Calculated properties

Task: estimate the r2SCAN result for a Si substitutional on In (SiIn) in chalcopyrite In0.5Ga0.5Sb (1 out of 8) (remark: doubtful).
Answer: substitution energy 1.5 eV

Task: estimate the PET-OMat-S (machine-learned potential) result for an Al substitutional on Zn (AlZn) (site 2 of 2) in Zn2Be2MgS5 (R3m, no. 160) (1 out of 6).
Answer: substitution energy 0.3 eV